Computed values

crystal & space group & system & method & remark & result \\
\hline
Sc$_{4}$InSe$_{6}$ (scandium indium selenide) & P2$_{1}$/m & Zn$_{In}$, 1 in every 4 substituted & PBEsol & doubtful: a label or description may not fit the structure that was computed & substitution energy 0.2 eV \\
RbIn$_{4}$I$_{5}$ (rubidium indium iodide) & I4/m & - & PBEsol & - & elastic constant C13 3.34 GPa; elastic constant C33 42.27 GPa; elastic constant C44 1.89 GPa; Poisson's ratio (Hill average) 0.335 \\
Ag2BrCl3 & Pm & sheet, 2 layers & r2SCAN+D4 & - & density of states within about 0.2 eV of the Fermi level 0.752 states/eV per atom \\
potassium cuprate(III) (KCuO$_{2}$) & - & (100)-oriented film, about 9 Å thick, with cesium in place of the outermost potassium & PBEsol & - & electron affinity 2.7 eV \\